r2SCAN predicts that Ge8SSe4Te3 (Pm) (+4.5% uniaxial strain along [010]) has a direction-averaged hole mass mh (harmonic mean) of 0.291 m0.
PBEsol predicts that wurtzite ZnS (P63mc) (started as wurtzite) has a ΔE relative to P63mc (form 1) of 1.53 meV atom⁻¹.
HSE06 gives a sheet of WS2 (+1% biaxial strain in its plane) a calculated Eg^dir of 2.263 eV.
AM05 predicts that Ge3NiPd2Ti3 (Amm2) has an electronic DOS in a window of about ±0.2 eV centered on the Fermi energy of 0.557 states/eV per atom.
PBE0@PBE predicts that ordered Hg0.25Zn0.75S (P3m1) ((10-10) biaxial strain, ε = -2%) has a calculated energy gap of 2.72 eV.
WC gives C2SiTi (P3m1) a calculated Eg^dir of 0.930 eV.
PBEsol predicts that MoSb2 (Pnnm) (lattice fixed to that of CrSb2) has an electronic DOS in a window of about ±0.4 eV centered on the Fermi energy of 0.797 states/eV per atom.
revPBE predicts that Ag2CeGa2 (I4/mmm) (remark: doubtful) has an electronic DOS in a window of about ±0.2 eV centered on the Fermi energy of 1.546 states/eV per atom and a degree of spin polarisation around EF of 52.28 %.
PBE gives CrO4W (Immm) (+1.5% shear deformation between [001] and [010]) an electronic DOS in a window of about ±0.4 eV centered on the Fermi energy of 0.193 states/eV per atom, a largest on-site spin moment of 2.672 μ_B, a strain energy Es of 20.11 meV atom⁻¹ and a shearing stress of 1.540 GPa.
PBE+D3(BJ) gives BrIn2P (Pmn21) (uniaxial [100] strain of +3%) (remark: doubtful: the k-points may have missed a band edge, or a crossing of bands) a calculated energy gap of 0.38 eV.
MACE-MPA-0 (machine-learned potential) gives NiPtSi4Ti2 (Pm) ((001) biaxial strain, ε = -1.6%) a strain energy Es of 2.229 meV atom⁻¹ and an average in-plane stress (tensile positive) of -1.518 GPa.
SevenNet-0 (machine-learned potential) predicts that Al2CuIrRu2 (P4/mmm) has a G_VRH of 48.57 GPa, a polycrystalline Young's modulus (Hill) of 135.1 GPa, a single-crystal elastic constant C11 of 246.0 GPa, a single-crystal elastic constant C12 of 184.6 GPa, a single-crystal elastic constant C13 of 190.8 GPa and a single-crystal elastic constant C33 of 228.9 GPa.